DFT results

Compound	Symmetry	System	Theory	Remark	Result
FeCo4Mn	P6/mmm	+2.4% uniaxial strain along [0001], other dimensions held	OFR2	doubtful	magnetic moment 0.71 μB per atom
TiPtAu	P4/nmm	-	DFT-PBEsol	-	elastic constant C33 327.4 GPa; elastic constant C44 81.87 GPa; Poisson's ratio (Hill average) 0.381
ordered PbMgS₁.₅Se₀.₅	Pmm2	-	DFT-HSE06	-	density 4.468 g/cm³; mean distance to the nearest neighbour 2.591 Å; lattice constant a 4.253 Å; lattice constant b 4.372 Å; lattice constant c 12.76 Å; mean distance from the Pb site to its 4 nearest neighbours 2.865 Å
MgSc3Ag2	P4/mmm	-	DFT-r2SCAN	without LO-TO splitting	highest zone-center phonon 264 cm⁻¹